1. Mg in place of one Ta atom 1.2 Å below the Si-terminated TaSi2(10-12) surface, Mg relaxes off the site: rev-vdW-DF2 height h of Mg above the top atoms of the bare surface -0.45 angstrom, off-site displacement of Mg 0.81 angstrom, closest magnesium–silicon contact distance 2.77 angstrom, closest magnesium–tantalum contact distance 3.23 angstrom, Bader charge on Mg 1.44 e, largest host-lattice atomic displacement u_max 0.62 angstrom
2. Mg in place of one Sc atom 2.6 Å below the Al/Sc-terminated Al3Sc(111) surface: rev-vdW-DF2 height h of Mg above the top atoms of the bare surface -2.39 angstrom, off-site displacement of Mg 0.20 angstrom, closest magnesium–aluminum contact distance 2.89 angstrom, Bader charge on Mg 1.46 e, largest host-lattice atomic displacement u_max 0.07 angstrom